Crystal; Space group; System; Functional; Remark; Result
LaMnSi; P4/nmm, tetragonal; In_Si center, x_In = 25%; WC; -; "electronic density of states near the Fermi level (within about 0.4 eV) 1.014 states/eV per atom; spin polarization near E_F -26.38 %; cell spin magnetic moment 7.776 μB; largest on-site spin moment 2.097 μB"
perovskite BaSnO₃; -; Fe_Sn center, x_Fe = 25%; PBE+U; doubtful: the moment doesn't fit the electron count, so bands are partly filled on this k-mesh; "cell spin magnetic moment 4.29 μB; largest on-site spin moment 3.964 μB"